First-principles data

compound & system & method & remark & binding energy of the occupied level numbered 15 from the HOMO, degenerate sets counted once [eV] & binding energy of the occupied level numbered 16 from the HOMO, degenerate sets counted once [eV] & binding energy of the occupied level numbered 17 from the HOMO, degenerate sets counted once [eV] & binding energy of the occupied level numbered 18 from the HOMO, degenerate sets counted once [eV] & binding energy of the occupied level numbered 19 from the HOMO, degenerate sets counted once [eV] \\
\hline
gaseous Ge(NHMe)(NEtMe) & name: (ethylmethylamido)(methylamido)germanium & G0W0@ωB97X-D3(BJ)//ωB97X-D3(BJ) & not checked against measurements & 21.4 & 21.8 & 23.9 & 26.7 & 27.5 \\